Simulation summary

We ran r2SCAN on ZrFeOs2B2 (Cmmm) (spins up-up-down) and found that its DOS within ~0.4 eV of E$_{F}$ is 0.437 states/eV per atom, its spin polarisation of the electronic states near the Fermi level is -6.86 % and its largest local spin magnetic moment μ$_{spin}$ is 2.061 Bohr magnetons. We ran SCAN on tetragonal YGe$_{3}$ (I4/mmm) (with the lattice vectors of YSi$_{3}$) (remark: doubtful) and found that its DOS within ~0.4 eV of E$_{F}$ is 0.383 states/eV per atom. In the lab, AlMn (τ, P4/mmm) shows an ordered moment of 1.94 μB (for Mn). We ran r2SCAN on tetragonal AlMn (P4/mmm) (remark: not the ground state) and found that its DOS within ~0.4 eV of E$_{F}$ is 1.153 states/eV per atom and its largest local spin magnetic moment μ$_{spin}$ is 2.648 Bohr magnetons. When Hf4Ta4Ti7Mn (P-43m) is calculated with PBEsol, the DOS within ~0.4 eV of E$_{F}$ is 1.582 states/eV per atom. We ran mBEEF on Rh4AuMg3 (I41/amd) (at 2.5 GPa) and found that its DOS within ~0.4 eV of E$_{F}$ is 0.774 states/eV per atom. When Pd8Sn3Pb (Pm) (-3% uniaxial strain along [100], other dimensions held) is calculated with PBEsol, the DOS within ~0.4 eV of E$_{F}$ is 0.365 states/eV per atom, the strain energy is 10.13 meV per atom and the uniaxial normal stress (compression negative) is -6.850 GPa. When tetragonal Pd$_{9}$Ni$_{2}$Se (P4/mmm) is calculated with SOGGA11, the DOS within ~0.4 eV of E$_{F}$ is 1.490 states/eV per atom, the spin polarisation of the electronic states near the Fermi level is -27.48 % and the largest local spin magnetic moment μ$_{spin}$ is 0.752 Bohr magnetons. When monoclinic AgSn$_{2}$Sb$_{3}$ (Cm) is calculated with LDA, the DOS within ~0.4 eV of E$_{F}$ is 0.271 states/eV per atom. We ran BEEF-vdW on cubic ScB$_{12}$ (under 6 GPa) and found that its DOS within ~0.4 eV of E$_{F}$ is 0.080 states/eV per atom. We ran vdW-DF-cx on In2GaAs3 (C2/m) (+2% biaxial strain in the (001) plane) and found that its DOS within ~0.4 eV of E$_{F}$ is 0.328 states/eV per atom. We ran PBEsol on Cu3RuF7 (Cm, monoclinic) and found that its DOS within ~0.4 eV of E$_{F}$ is 0.677 states/eV per atom, its spin polarisation of the electronic states near the Fermi level is -65.65 %, its Voigt–Reuss–Hill shear modulus is 13.40 GPa, its VRH-averaged elastic modulus E is 37.04 GPa, its largest local spin magnetic moment μ$_{spin}$ is 0.659 Bohr magnetons and its VRH Poisson's ratio is 0.382. We ran PBEsol+SOC on D024 HfPd3 (P63/mmc) and found that its DOS within ~0.4 eV of E$_{F}$ is 0.153 states/eV per atom. We ran PBEsol+SOC on hexagonal PtPd$_{15}$ (P-6m2) and found that its DOS within ~0.4 eV of E$_{F}$ is 1.866 states/eV per atom. When monoclinic Zr$_{4}$CoPt$_{3}$Ge$_{4}$ (Pm) is calculated with PBEsol, the DOS within ~0.4 eV of E$_{F}$ is 0.515 states/eV per atom. When orthorhombic CuMnZrS$_{4}$ (Imma) is calculated with mBEEF, the DOS within ~0.4 eV of E$_{F}$ is 0.288 states/eV per atom, the spin polarisation of the electronic states near the Fermi level is 90.62 % and the largest local spin magnetic moment μ$_{spin}$ is 4.029 Bohr magnetons. We ran r2SCAN on monoclinic Cd$_{3}$SeTe$_{2}$ (C2/c) and found that its DOS within ~0.4 eV of E$_{F}$ is 0.254 states/eV per atom. We ran TASK on monoclinic FePtSe$_{4}$ (P2$_{1}$/c) (remark: doubtful) and found that its DOS within ~0.4 eV of E$_{F}$ is 0.653 states/eV per atom. We ran PBEsol on orthorhombic Pd$_{2}$As (Cmc2$_{1}$) (-3.6% biaxial (001) strain at constant perpendicular cell length) and found that its DOS within ~0.4 eV of E$_{F}$ is 0.311 states/eV per atom, its strain energy is 48.18 meV per atom and its mean biaxial stress (tension positive) is -15.70 GPa. We ran AM05 on rhombohedral Fe$_{6}$C$_{3}$N$_{2}$ (R-3m) and found that its DOS within ~0.4 eV of E$_{F}$ is 0.892 states/eV per atom. We ran HSE06 on tetragonal Fe$_{2}$AgGa$_{3}$ (P4/mmm) (AFM, alternating (110) planes) and found that its DOS within ~0.4 eV of E$_{F}$ is 0.299 states/eV per atom and its largest local spin magnetic moment μ$_{spin}$ is 3.016 Bohr magnetons. When monoclinic ordered HfS$_{1.5}$Te$_{0.5}$ (C2/m) (under uniaxial strain of -1% in the [010] direction) is calculated with MS0, the DOS within ~0.4 eV of E$_{F}$ is 0.131 states/eV per atom. When C14 TaCo$_{2}$ is calculated with WC, the DOS within ~0.4 eV of E$_{F}$ is 1.430 states/eV per atom. When Zr2WTi2C5 (R-3m) (R-3m order with 0% unlike pairs) is calculated with r2SCAN+SOC, the DOS within ~0.4 eV of E$_{F}$ is 0.224 states/eV per atom. When monoclinic MoReS$_{2}$Te$_{2}$ (Cm) (under +2.4% shear between [001] and [010]) is calculated with HSE06+D3(BJ), the DOS within ~0.4 eV of E$_{F}$ is 0.160 states/eV per atom.